Simulation summary

cubic ZnS (F-43m) with In/(In+Zn) = 3.12% (8.0×10²⁰ cm⁻³), periodic array of neutral dopants, at the undoped r2SCAN lattice, no spin-orbit coupling
functional: TASK on r2SCAN geometries
remark: not checked against measurements
theoretical mean energy of the minority-spin In s level in the gap (above the valence band edge): 3.77 eV
theoretical bottom of the minority-spin In s level in the gap (above the valence band edge): 3.56 eV
theoretical top of the minority-spin In s level in the gap (above the valence band edge): 3.82 eV
filling of the minority-spin In s level in the gap: 0.0 %
share on In of the minority-spin In s level in the gap: 48 %